First-principles data

compound; case; theory; remark; result
Pt(CO) adsorbate on the Si-terminated (011) surface of PtSi (axis setting b < a < c) precovered with 15.8 Si atoms per nm²; 1.58 nm² cell; RPBE//rev-vdW-DF2; "the same calculation in rev-vdW-DF2 missed its lab check on clean surfaces; the surface itself rearranges; the search may have missed a lower arrangement of the layer"; "energy of formation from Pt(s), CH₄(g), H₂O(g) and H₂(g) 0.37 eV; adsorption energy relative to that on the clean surface (positive = destabilized) -0.70 eV"
substitutional As on an In site near the HfO₂/InAs(001) interface with In-terminated InAs; 6.7 Å into the InAs from interface 2, the lower cation-terminated (001) face of InAs against HfO2, at a site bonded to 4 As; HSE06; "one site in one model; one charge is only metastable; this method missed its lab check"; "+1/0 CTL referenced to the VBM of amorphous HfO₂ 2.65 eV; CTL (+1/0) depth below the a-HfO₂ CBM 2.90 eV"
monoclinic HfO₂; Vac_O-Zr_Hf associate, charge -1, spin 1/2, on the O site with 4 Hf at a mean 2.20 Å, about C1 symmetry, nucleus: Hf with 6 O at 2.08 to 2.21 Å, 3.27 Å from the atom with the most spin; r2SCAN on HSE06 geometries; -; Voronoi atomic spin population ρ 0.125 electrons
SiO₂ α-quartz (0001) with 9.7 geminal Si–OH per nm², following replacement of 6.3 OH per nm² with Cl; one impact of a neutral 25 eV Ar atom, incident along the normal, aimed at a point 0.1 Å from the highest Si atom, on a line that passes 1.97 Å from Cl 2.7 Å above the top and 1.32 Å from H 1.7 Å above the top, slab at 0 K, depths below the host's highest atom, negative above it; r2SCAN molecular dynamics; "the total energy wasn't well conserved; one trajectory, not a mean"; "potential energy gained by the system at time 37.8 fs 1.40 eV; potential energy gained by the system at time 44.2 fs 5.32 eV; potential energy gained by the system at time 51.1 fs 11.56 eV; potential energy gained by the system at time 89.9 fs 12.33 eV; potential energy gained by the system at time 211.4 fs 10.62 eV; potential energy gained by the system at time 290.9 fs 8.38 eV"
a-InGaZnO (In:Ga:Zn = 1:2:1); Zn atom (bonded to 3 O at 1.84 to 1.96 Å), defect-free, quenched sample 8; r2SCAN; "such values missed their lab check; a learned potential made the glass"; "electric quadrupole interaction constant C_Q(⁶⁷Zn) 54.1 MHz; quadrupole asymmetry parameter η 0.48"
amorphous indium zinc oxide with an atomic In:Zn ratio of 1:5; "Zn atom (bonded to 4 O; 3.67 Å from the defect) at interstitial H (charge -1; as H on metal; nearest metals Zn at 1.6 Å, Zn at 1.6 Å, Zn at 2.6 Å, Zn at 2.7 Å and Zn at 2.9 Å)"; LAK on r2SCAN geometries; "such values missed their lab check; a learned potential made the glass; the structure isn't a minimum in HSE06; usually not the lowest form at this charge; includes a lasting rearrangement of the glass"; electric quadrupole interaction constant C_Q(⁶⁷Zn) 31.5 MHz
the reaction cyclo[C(CH3)CH(O)CHCCH]* → cyclo[C(CH3)CCCHCH(O)]* + H* on Ir(100); -; harmonic transition-state theory on RPBE//rev-vdW-DF2; -; "base-10 logarithm of the forward reaction rate constant in s⁻¹ at 200 °C 8.9; base-10 logarithm of the forward reaction rate constant in s⁻¹ at 300 °C 9.6; base-10 logarithm of the forward reaction rate constant in s⁻¹ at 400 °C 10.2; log10 of the backward rate constant in site⁻¹ s⁻¹ at 300 °C and unit coverages 8.1"
clean TiO₂(110) (rutile); ligand transfer O* + PCl3 → O-PCl2* + Cl*, which hands Cl to a top Ti atom (originally bonded to 5 O), 1.15 nm² cell; HSE06-D3(BJ)//r2SCAN+rVV10; "not checked against measurements; its electronic state is in doubt; other bonds change too; sensitive to the slab's thickness"; reaction energy relative to the separated reactants -1.47 eV
clean Ge(001)-(2×1); "reaction P(SiH3)3(g) → P(SiH3)2* + SiH3* (dissociative adsorption; the two halves go to facing atoms of two dimer rows) at whichever two nearby dimer atoms give the lowest path (bare Ge and bare Ge), 2.56 nm² cell"; r2SCAN+rVV10; -; "R(P-Ge) in the transition-state geometry, new bond 2.38 Å; R(Si-Ge) in the transition-state geometry, new bond 2.49 Å; R(P-Si) in the transition-state geometry, bond broken 2.70 Å; lower bound on the TS imaginary frequency 50 cm^-1"
the intermediate in the aqueous cleavage of the In-N bond of InCl2(H2O)-NHIn(OH)2(H2O) (a cluster model of InN) by HF; "3 further explicit waters, etchant at 1 mol/L, a path on which the metal first binds the new group; at this point: with the bond whole and a new group other than water on the metal"; B3LYP-D4/C-PCM; -; "r(In–N_leaving) 2.221 Å; In–F bond distance (new bond) 2.136 Å; angle between the newly formed bond and the leaving-group bond 88 deg"
a-InGaZnO (In:Ga:Zn = 5:1:6); "O atom (bonded to 3 In and 1 Zn; 3.98 Å from the defect) at interstitial H (charge +1; as a hydroxyl; nearest metals In at 2.5 Å, In at 2.6 Å, In at 2.7 Å, Ga at 2.7 Å and Zn at 3.0 Å)"; LAK on r2SCAN geometries; "such values missed their lab check; a learned potential made the glass"; ¹⁷O quadrupolar coupling constant C_Q 1.87 MHz
solid Pd(C11H5F6N2)(acac) (C11H5F6N2 has SMILES FC(F)(F)c1cc(C(F)(F)F)c(-c2ccccn2)[n-]1); molecular crystal, space group P-1, 2 formula units per primitive cell; rev-vdW-DF2; "this method missed its lab check on differences between like compounds; this functional's sublimation energies depend on the pseudopotentials"; "electronic energy change on sublimation (no vibrational terms) 150.3 kJ/mol; enthalpy change on sublimation at 298 K 145.3 kJ/mol; cohesive energy of the crystal relative to unrelaxed molecules 152.1 kJ/mol; molecular relaxation energy (gas-phase minimum minus isolated molecule at its crystal geometry) -1.8 kJ/mol"
rutile SnO₂; Cd_Sn defect, charge 0, spin 1, about D2h symmetry; r2SCAN on HSE06 geometries; "such values missed their lab check; not corrected for spin contamination; values under 150 MHz may be the supercell's"; "electron spin dipole-dipole part of the fine-structure parameter D -927 MHz; spin-spin ZFS parameter abs(E_SS) 9 MHz"
initially bare Mo(100), then modified (added F: 10.1 per nm²); recoil ejection of Mo from the surface, kick along the outward normal to the Mo atom, which has 9 Mo-Mo and 2 Mo-F bonds to the surface and lies 1.43 Å below the highest atom, 0.79 nm² cell at 0 K; r2SCAN; -; "mean molybdenum-molybdenum bond length to the surface before the kick 2.94 Å; average Mo-F bond length to the surface before the kick 2.12 Å; pre-kick Bader charge of the kicked Mo 0.59 e; mean Bader charge ⟨q_F⟩ of its bonding partners before the recoil -0.66 e; mean Bader charge ⟨q_Mo⟩ of its bonding partners before the recoil 0.28 e"
cubic BN (F-43m) with C at 1.56% of the B positions and a dopant density of 1.3 × 10²¹ /cm³; periodic array of neutral dopants, at the undoped r2SCAN lattice, site symmetry 3m, no spin-orbit coupling; r2SCAN; not checked against measurements; "computed mean energy of the majority-spin C p level in the gap relative to the VBM 3.38 eV; computed minimum energy of the majority-spin C p impurity band in the band gap, measured from the valence-band edge 3.18 eV; computed upper edge of the majority-spin C p in-gap level relative to the VBM 3.46 eV; electron filling of the majority-spin carbon p level in the bandgap 100 %; share on C of the majority-spin C p level in the gap 45 %"
ZnEt2 adsorbed on fluorinated α-Al2O3(1-102), with 8.2 terminal F and 8.2 bridging F per nm²; coverage 0.82 per nm², intact; r2SCAN+rVV10; "the surface is metastable, as it has a lower form; at best metastable, as a reacted form is lower in r2SCAN+rVV10"; "adsorption-induced deformation energy of the surface 0.01 eV; adsorbate preparation energy 0.01 eV; ΔE_int of the deformed adsorbate and slab -0.53 eV; ΔE_c,nl on adsorption (nonlocal dispersion term) -0.36 eV"